Calculated properties

filled skutterudite PrRu4P12, neutral P antisite on the Ru site, supercell of 34 atoms by mBEEF → N(E) within ~0.4 eV of E_F 0.264 states/eV per atom, spin polarization P close to the Fermi level 88.23 %, net magnetic moment of the simulation cell (spin only) 5.026 μB, highest spin moment of any atom 2.251 μB
Pd8AuZn2 (Immm) by DFT (r2SCAN) → N(E) within ~0.4 eV of E_F 0.882 states/eV per atom
NbMo4SSe9, neutral Se-site vacancy (site 2 of 5) in a sheet, supercell of 30 atoms by hybrid DFT (HSE06) → N(E) within ~0.4 eV of E_F 0.292 states/eV per atom
SnPtS3Te (Cm) by DFT (r2SCAN) → N(E) within ~0.4 eV of E_F 0.127 states/eV per atom
SrLaAg2Ge2 (P-3m1), neutral Sr-site vacancy, supercell of 24 atoms by BLYP → N(E) within ~0.4 eV of E_F 0.735 states/eV per atom
Heusler TiCu2In (Fm-3m), neutral Cu-on-In antisite, 32-atom cell by DFT (r2SCAN) → N(E) within ~0.4 eV of E_F 0.438 states/eV per atom
RuC2 (Pmmn) by hybrid DFT (HSE06) → N(E) within ~0.4 eV of E_F 0.249 states/eV per atom, G_VRH 159.2 GPa, Young's modulus E in the Hill approximation 393.6 GPa, Voigt-Reuss-Hill Poisson ratio ν_VRH 0.236, longitudinal sound velocity v_l (polycrystalline) 7.606 km/s, isotropic aggregate V_S 4.472 km/s
Mg3Y2Cu (P6_3/mmc), Mg-site Mn, 16.7% Mn-doped by DFT (PBEsol) → N(E) within ~0.4 eV of E_F 1.038 states/eV per atom, spin polarization P close to the Fermi level -17.73 %, net magnetic moment of the simulation cell (spin only) 2.67 μB, highest spin moment of any atom 3.455 μB
beta-Nb2C (P-31m), Hf substituting for Nb, 1 in 18 by DFT (PBEsol) → N(E) within ~0.4 eV of E_F 0.524 states/eV per atom
Sr4Ni4Sn2Si5Ge (Cm) by DFT (r2SCAN) → N(E) within ~0.4 eV of E_F 0.425 states/eV per atom, mixing energy relative to Sr2Ni2SnSi3 and Sr2Ni2SnGe3 in the Cm structure -3.689 meV per atom
Hf4Zn2In5 (P2/m) by DFT (r2SCAN) → N(E) within ~0.4 eV of E_F 0.358 states/eV per atom, G_VRH 60.04 GPa, Young's modulus E in the Hill approximation 150.6 GPa, Voigt-Reuss-Hill Poisson ratio ν_VRH 0.254, longitudinal sound velocity v_l (polycrystalline) 4.161 km/s, isotropic aggregate V_S 2.389 km/s
Fr2WF6 (Fm-3m), W-site Sb, 1 in every 4 substituted by MS2 → N(E) within ~0.4 eV of E_F 0.701 states/eV per atom
Au3Ag2 (P4/m), neutral Ag vacancy, 30-atom cell by DFT (r2SCAN) → N(E) within ~0.4 eV of E_F 0.253 states/eV per atom
TiSi3TaC5 (P3m1), neutral C-site vacancy (site 1 of 5), supercell of 40 atoms by WC → N(E) within ~0.4 eV of E_F 0.202 states/eV per atom
Y2ScZr3N6 (C2/m) by DFT (r2SCAN) → N(E) within ~0.4 eV of E_F 0.223 states/eV per atom
Ba3Nb2S7 (I4/mmm), neutral native S interstitial, supercell of 24 atoms by MS-B86bl → N(E) within ~0.4 eV of E_F 0.262 states/eV per atom
Hf6MnZn5 (Immm) by HSE12 → N(E) within ~0.4 eV of E_F 0.293 states/eV per atom
AgZn4 (C2/m), neutral Ag-site vacancy, supercell of 30 atoms by DFT (r2SCAN) → N(E) within ~0.4 eV of E_F 0.266 states/eV per atom
NbTi2C3 (P-3m1), neutral C-site vacancy (next to 3 Nb and 3 Ti), supercell of 24 atoms by OFR2 → N(E) within ~0.4 eV of E_F 0.283 states/eV per atom
MgTa3Fe8 (P3m1) by r2SCAN+rVV10 → N(E) within ~0.4 eV of E_F 0.701 states/eV per atom, spin polarization P close to the Fermi level 12.35 %, highest spin moment of any atom 2.497 μB
Fe2CoNi5 (Pbam) by r2SCAN+rVV10 → N(E) within ~0.4 eV of E_F 0.535 states/eV per atom, spin polarization P close to the Fermi level -49.36 %, highest spin moment of any atom 3.134 μB
ScPdNi2 (P4/mmm), Pd-site Cu, 1 in every 8 substituted by DFT (PBEsol) → N(E) within ~0.4 eV of E_F 0.934 states/eV per atom, highest spin moment of any atom 0.188 μB
Ti12ZnGa3 (P4/mmm), Ga-site In (site 2 of 2), 1 in every 6 substituted by DFT (PBEsol) → N(E) within ~0.4 eV of E_F 1.127 states/eV per atom
LaCu7O12 (Im-3), neutral Cu-site vacancy (6-fold site), supercell of 40 atoms by hybrid DFT (HSE06) → N(E) within ~0.4 eV of E_F 0.183 states/eV per atom
SrAl (Cmcm), Al-site Cd (4-fold site), 1 in every 16 substituted by DFT (PBEsol) → N(E) within ~0.4 eV of E_F 0.724 states/eV per atom
TaMoN (P4/nmm), Ta-site Pb, 1 in every 8 substituted by DFT (PBEsol) → N(E) within ~0.4 eV of E_F 0.341 states/eV per atom
BaPtBiO6 (P312), neutral H interstitial defect, supercell of 27 atoms by LAK → N(E) within ~0.4 eV of E_F 0.558 states/eV per atom
Ti5Ge2Sb (I4/mcm), neutral Ge-site vacancy, supercell of 32 atoms by DFT (PBEsol) (remark: doubtful: it relaxed to a cell whose proportions differ from the given one's by over 8%) → N(E) within ~0.4 eV of E_F 1.049 states/eV per atom
ScMn3Ni8 (P3m1), Cu substituting for Ni (site 1 of 4), 1 in 24 by DFT (PBEsol) → N(E) within ~0.4 eV of E_F 0.922 states/eV per atom, spin polarization P close to the Fermi level -32.42 %, net magnetic moment of the simulation cell (spin only) 42.3 μB, highest spin moment of any atom 3.666 μB
Fe2Co3Ga (C2/m) by DFT (PBEsol) → N(E) within ~0.4 eV of E_F 0.845 states/eV per atom, spin polarization P close to the Fermi level -48.78 %, highest spin moment of any atom 2.544 μB
MgIr2Sn2 (P2/c) by rMS-RPBEl → N(E) within ~0.4 eV of E_F 0.398 states/eV per atom
Hf3Ti4N7 (R-3m) by GAM → N(E) within ~0.4 eV of E_F 0.385 states/eV per atom